Simulation summary

## InGaZnO4 quenched into the amorphous state at 270 K ps⁻¹, In atom (bonded to 5 O; to 6 O without the defect; 2.54 Å from the defect) at an O vacancy (charge +2; the missing O was bonded to 1 In, 1 Ga and 1 Zn; nearest metals Zn at 2.1 Å, In at 2.5 Å, Ga at 3.0 Å, Ga at 3.1 Å and Ga at 3.5 Å)
r2SCAN meta-GGA results
remark: such values missed their lab check, which had only other elements; a learned potential made the glass
quadrupole coupling C_Q of ¹¹⁵In: 300 MHz
field-gradient asymmetry η: 0.37

## amorphous In-Zn oxide (In:Zn = 5:1), In atom (neighbours O at 2.11, 2.14, 2.17, 2.17 and 2.30 Å; nearest metal Zn at 3.00 Å; 2.15 Å from the defect) at an O vacancy (charge +2; the missing O was bonded to 4 In; nearest metals In at 2.1 Å, In at 2.2 Å, In at 2.4 Å, In at 2.8 Å and In at 3.6 Å)
LAK on r2SCAN geometries results
remark: such values missed their lab check, which had only other elements; a learned potential made the glass
quadrupole coupling C_Q of ¹¹⁵In: 277 MHz
field-gradient asymmetry η: 0.65

## amorphous In-Ga oxide (In:Ga = 3:1), In atom (bonded to 6 O; 3.40 Å from the defect) at interstitial H (charge -1; as H on metal; nearest metals In at 1.7 Å, Ga at 2.3 Å, In at 3.0 Å, Ga at 3.2 Å and Ga at 3.2 Å)
HSE06 on r2SCAN geometries results
remark: such values missed their lab check, which had only other elements; a learned potential made the glass; the structure isn't a minimum in HSE06; usually not the lowest form at this charge; includes a lasting rearrangement of the glass
quadrupole coupling C_Q of ¹¹⁵In: 157 MHz

## amorphous multicomponent oxide with In, Ga and Zn cations in a mole ratio of 4:1:1, In atom (neighbours O at 2.10, 2.14, 2.18, 2.21 and 2.23 Å; H at 2.05 Å; nearest metal In at 3.21 Å; 2.05 Å from the defect) at an O vacancy holding two H (charge +2; as one H on metal and a hydroxyl; the missing O was bonded to 3 In and 1 Ga; nearest metals In at 2.2 Å, In at 2.2 Å, In at 2.3 Å, Ga at 2.4 Å and In at 3.1 Å)
HSE06 on r2SCAN geometries results
remark: such values missed their lab check, which had only other elements; a learned potential made the glass
quadrupole coupling C_Q of ¹¹⁵In: -117 MHz
field-gradient asymmetry η: 0.76

## amorphous multicomponent oxide with In, Ga and Zn cations in a mole ratio of 2:1:1, In atom (bonded to 6 O; 3.96 Å from the defect) at an O vacancy holding one H (charge -1; as H on metal; the missing O was bonded to 2 In and 1 Ga; nearest metals In at 1.9 Å, Ga at 2.1 Å, In at 2.3 Å, Zn at 2.7 Å and Zn at 3.2 Å)
HSE06 on r2SCAN geometries results
remark: such values missed their lab check, which had only other elements; a learned potential made the glass; it may ionize in a larger cell; metals trap two of the electrons, and in HSE06 such forms are almost never as stable as charge +1
quadrupole coupling C_Q of ¹¹⁵In: -199 MHz

## amorphous In2O3, In atom (bonded to 5 O at 2.03 to 2.20 Å), defect-free, quenched sample 4
HSE06 on r2SCAN geometries results
remark: such values missed their lab check, which had only other elements; a learned potential made the glass
quadrupole coupling C_Q of ¹¹⁵In: 161 MHz

## amorphous multicomponent oxide with In, Ga and Zn cations in a mole ratio of 4:2:3, In atom (bonded to 4 O at 2.03 to 2.15 Å), quenched structure 6, no defects
r2SCAN meta-GGA results
remark: such values missed their lab check, which had only other elements; a learned potential made the glass
quadrupole coupling C_Q of ¹¹⁵In: -224 MHz
field-gradient asymmetry η: 0.57

## amorphous In-Ga-O with In:Ga = 1:5, In atom (bonded to 6 O; 3.99 Å from the defect) at interstitial H (charge -1; as a hydroxyl; nearest metals Ga at 2.5 Å, In at 2.5 Å, Ga at 2.5 Å, Ga at 2.8 Å and In at 2.9 Å)
LAK on r2SCAN geometries results
remark: such values missed their lab check, which had only other elements; a learned potential made the glass; metals trap two of the electrons, and in HSE06 such forms are almost never as stable as charge +1
quadrupole coupling C_Q of ¹¹⁵In: 113 MHz